| crystal | theory | ΔZPE_ads [eV] | net charge of the adsorbed species by Bader analysis [e] | adsorbate-induced work function change, one adsorbate per 1.21 nm² [eV] | top harmonic vibrational frequency of the adsorbed species [cm^-1] |
|---|---|---|---|---|---|
| AlCpCl2 adsorbed on Al-terminated Ni2Al3(10-11) | rev-vdW-DF2 | -0.02 | -1.41 | 0.10 | 3153 |